crystal & space group & system & theory & remark & result \\
\hline
WOBr$_{2}$I$_{2}$ & P1, no. 1 & - & DFT (LDA) & - & reciprocal of the direction-averaged inverse hole effective mass 1.177 m₀ \\
SnLi$_{2}$Br$_{6}$ & P-31m, no. 162 & - & DFT (LDA) & doubtful & reciprocal of the direction-averaged inverse hole effective mass 0.886 m₀ \\
X2 phase yttrium orthosilicate & - & +1% equibiaxial strain in (001) & DFT-PBEsol & doubtful & reciprocal of the direction-averaged inverse hole effective mass 1.966 m₀ \\
YTiTaO6 & P42nm & - & DFT (r2SCAN) & - & reciprocal of the direction-averaged inverse hole effective mass 2.521 m₀ \\
BeAsP & Pna2$_{1}$, no. 33 & - & DFT (r2SCAN) & - & reciprocal of the direction-averaged inverse hole effective mass 0.561 m₀ \\
Ag2PbMo2O8 & R-3m & - & DFT (r2SCAN) & - & reciprocal of the direction-averaged inverse hole effective mass 0.834 m₀ \\
Pb3SnTe4 & C2/m & -0.5% biaxial strain in the (001) plane & DFT-PBEsol & - & reciprocal of the direction-averaged inverse hole effective mass 0.079 m₀; strain energy 0.466 meV/atom; average in-plane normal stress (+ tensile, − compressive) -0.449 GPa \\
YLiCs$_{2}$I$_{6}$ & Fm-3m, no. 225 & uniaxial [110] strain of +1% & TASK & doubtful & reciprocal of the direction-averaged inverse hole effective mass 1.055 m₀ \\
GeTeF$_{6}$ & R-3, no. 148 & pressure: 15 GPa & DFT (LDA) & - & reciprocal of the direction-averaged inverse hole effective mass 0.778 m₀ \\
AlKSe$_{2}$ & I-42d, no. 122 & - & DFT (LDA) & - & reciprocal of the direction-averaged inverse hole effective mass 0.592 m₀ \\
pyrite-type SiN$_{2}$ & - & -2.4% equibiaxial strain in (001) & DFT (LDA) & - & reciprocal of the direction-averaged inverse hole effective mass 0.727 m₀ \\
Ge$_{2}$N$_{2}$O & Cmc2$_{1}$, no. 36 & uniaxial [010] strain of -2% & DFT-PBEsol & - & reciprocal of the direction-averaged inverse hole effective mass 1.638 m₀; strain energy 2.512 meV/atom; applied uniaxial stress (σ > 0 for tension) -2.677 GPa \\
SnCdBr$_{6}$ & P3, no. 143 & - & DFT-PBEsol & - & reciprocal of the direction-averaged inverse hole effective mass 0.887 m₀; total-energy difference E − E(ordered R-3) 24.63 meV/atom \\
ordered PbSe$_{0.5}$S$_{0.5}$ & P-4m2, no. 115 & - & DFT (r2SCAN) & doubtful & reciprocal of the direction-averaged inverse hole effective mass 0.589 m₀ \\
Mg2Hf2SnO8 & C2/m & - & mBJ & - & reciprocal of the direction-averaged inverse hole effective mass 3.256 m₀ \\
Al$_{5}$Ga$_{3}$P$_{7}$As & R3m, no. 160 & -0.75% equibiaxial strain in (0001) & DFT (r2SCAN) & - & reciprocal of the direction-averaged inverse hole effective mass 0.386 m₀; strain energy 1.542 meV/atom; average in-plane normal stress (+ tensile, − compressive) -1.558 GPa \\
Ga$_{2}$MgSrBaP$_{4}$ & Cm, no. 8 & - & mBEEF & - & reciprocal of the direction-averaged inverse hole effective mass 0.619 m₀ \\
CaN$_{6}$ & Fddd, no. 70 & -3.6% equibiaxial strain in (100) & hybrid DFT (HSE06) & doubtful & reciprocal of the direction-averaged inverse hole effective mass 3.224 m₀ \\
C$_{2}$H$_{8}$ClN$_{5}$O & P-1, no. 2 & uniaxial [001] strain of -4.5% & optB86b-vdW & doubtful & reciprocal of the direction-averaged inverse hole effective mass 5.332 m₀ \\
Cd$_{4}$Se$_{2}$STe & P1, no. 1 & P1-ordered, unlike-pair fraction 80% & SCAN & - & reciprocal of the direction-averaged inverse hole effective mass 0.265 m₀ \\
MgGaInO$_{4}$ & R3m, no. 160 & - & DFT-PBEsol & doubtful & reciprocal of the direction-averaged inverse hole effective mass 2.799 m₀ \\
C$_{14}$H$_{14}$Cl$_{2}$N$_{2}$O$_{4}$Pt & C2/c, no. 15 & pressure: 6 GPa & r2SCAN+D3(BJ) & doubtful & reciprocal of the direction-averaged inverse hole effective mass 3.078 m₀ \\
C$_{6}$H$_{8}$O$_{4}$ & P1, no. 1 & pressure: 2 GPa & DFT (r2SCAN) & - & reciprocal of the direction-averaged inverse hole effective mass 3.724 m₀ \\
GaB$_{3}$N$_{4}$ & Imm2, no. 44 & - & r2SCAN+D3(BJ) & doubtful & reciprocal of the direction-averaged inverse hole effective mass 0.739 m₀ \\
WMn$_{3}$O$_{6}$ & R-3, no. 148 & uniaxially strained by -1.5% along [11-20], zero transverse strain & rSCAN & not the ground state; doubtful & reciprocal of the direction-averaged inverse hole effective mass 2.214 m₀ \\
TiHfSr$_{2}$O$_{6}$ & I4/m, no. 87 & sheared by +3% between the [001] and [110] axes & DFT (r2SCAN) & doubtful & reciprocal of the direction-averaged inverse hole effective mass 1.742 m₀ \\
C30H18 & P21/c & at 6 GPa & rVV10 & doubtful: the cell isn't fully relaxed & reciprocal of the direction-averaged inverse hole effective mass 0.782 m₀ \\
RhPbRbF$_{6}$ & F-43m, no. 216 & pressure: 2 GPa & DFT (r2SCAN) & doubtful & reciprocal of the direction-averaged inverse hole effective mass 5.239 m₀ \\
C$_{16}$H$_{8}$N$_{2}$ & P-1, no. 2 & pressure: 1 GPa & rVV10 & - & reciprocal of the direction-averaged inverse hole effective mass 2.352 m₀ \\
post-aragonite calcium carbonate & - & pressure: 8 GPa & AM05 & - & reciprocal of the direction-averaged inverse hole effective mass 1.321 m₀ \\
AgZnPO$_{4}$ (silver zinc phosphate) & I-4, no. 82 & - & DFT (r2SCAN) & doubtful & reciprocal of the direction-averaged inverse hole effective mass 1.901 m₀ \\
ordered Ga$_{0.75}$Al$_{0.25}$N & Cm, no. 8 & - & DFT (r2SCAN) & - & reciprocal of the direction-averaged inverse hole effective mass 0.517 m₀ \\